When ordered BaMg0.5Zn2.5 (P1, triclinic) is calculated with DFT (r2SCAN), the mean Bader charge on barium atoms is 1.13 e, the mean Bader charge on magnesium atoms is 1.10 e and the mean Bader charge on zinc atoms is -0.67 e.

When CaMg14ZnO16 (P4/mmm, tetragonal) is calculated with DFT (r2SCAN), the number of 3d electrons per zinc atom in filled states is 9.9, the normalized first moment of the occupied Zn 3d projected density of states about the VBM is -4.50 eV, the number of 2p electrons per oxygen atom in filled states is 5.5 and the normalized first moment of the occupied O 2p projected density of states about the VBM is -2.31 eV.

When FePd2 (P-3m1, trigonal) is calculated with DFT (r2SCAN), the optical reflectivity R at 450 nm is 60 %, the optical reflectivity R at 550 nm is 60 %, the optical reflectivity R at 633 nm is 61 % and the optical reflectivity R at 650 nm is 62 %.

When La3Rh6Sb2 (Im-3m, cubic) is calculated with DFT (r2SCAN), the number of 5d electrons per lanthanum atom in filled states is 2.3, the EF-referenced center of mass of the occupied La 5d partial DOS is -2.17 eV, the number of 4f electrons per lanthanum atom in filled states is 0.2, the EF-referenced center of mass of the occupied La 4f partial DOS is -1.50 eV, the number of 4d electrons per rhodium atom in filled states is 8.3 and the EF-referenced center of mass of the occupied Rh 4d partial DOS is -2.18 eV.